Calculated properties

* Si(111) fully capped with H on top Si sites, 5.2 nm⁻² of which have been exchanged for F, one impact of a neutral 50 eV Ar atom, target at 0 K, bombarded at normal incidence, line of incidence 1.28 Å from F (1.6 Å above the surface) and 1.25 Å from Si (0.1 Å deep), depth zero at the highest host atom, negative on the vacuum side: r2SCAN molecular dynamics (remark: one trajectory, not a mean) distance from the projectile to its nearest atom (at 0.8 fs) 3.24 Å, distance from the projectile to its nearest atom (at 5 fs) 2.65 Å, distance from the projectile to its nearest atom (at 9.2 fs) 2.12 Å, distance from the projectile to its nearest atom (at 13.4 fs) 1.71 Å, distance from the projectile to its nearest atom (at 17.8 fs) 1.66 Å, distance from the projectile to its nearest atom (at 22.5 fs) 2.08 Å
* hydroxylated monoclinic HfO2(-111), with 2.3 terminal OH and 2.3 bridging OH per nm², after adding 3.1 HF per nm², one impact of a neutral 25 eV Ar atom, normal impact, in-plane distance from the aim point 0.31 Å for Hf (depth 2.1 Å) and 1.68 Å for O (depth 1.6 Å), sample at 0 K, depths referenced to the topmost host atom, negative outward: r2SCAN molecular dynamics (remark: one trajectory, not a mean) distance from the projectile to its nearest atom (at 39.6 fs) 2.22 Å, distance from the projectile to its nearest atom (at 48.6 fs) 2.88 Å, distance from the projectile to its nearest atom (at 57.6 fs) 2.84 Å, distance from the projectile to its nearest atom (at 66.6 fs) 2.83 Å, distance from the projectile to its nearest atom (at 75.6 fs) 3.07 Å, distance from the projectile to its nearest atom (at 84.6 fs) 3.50 Å
* pristine ruthenium (0001) surface, one impact of a neutral 50 eV Ar atom, normal incidence, impact parameters 1.49 and 1.54 Å to two top-layer Ru atoms, slab at 0 K, depth measured from the topmost host atom, positive inward: r2SCAN molecular dynamics (remark: one trajectory, not a mean) distance from the projectile to its nearest atom (at 0.8 fs) 4.10 Å, distance from the projectile to its nearest atom (at 5 fs) 3.50 Å, distance from the projectile to its nearest atom (at 9.2 fs) 2.93 Å, distance from the projectile to its nearest atom (at 13.4 fs) 2.39 Å, distance from the projectile to its nearest atom (at 17.8 fs) 1.94 Å, distance from the projectile to its nearest atom (at 22.7 fs) 1.65 Å
* pristine copper (111) surface, one impact of a neutral 50 eV Ar atom, impact at 75° to the surface normal on a slab at 0 K, incoming line at perpendicular distances of 1.76 and 1.16 Å from two uppermost Cu atoms, depth positive below the highest host atom and negative above: r2SCAN molecular dynamics (remark: one trajectory, not a mean) distance from the projectile to its nearest atom (at 145.6 fs) 4.38 Å